DFT results

Task: estimate the WC result for Ag3TeSeS2F (No. 8) (remark: doubtful: it includes the strain energy of another functional's geometry).
Answer: mixing energy relative to Ag3TeS3F and Ag3TeSe3F in the R3m structure -4.527 meV/atom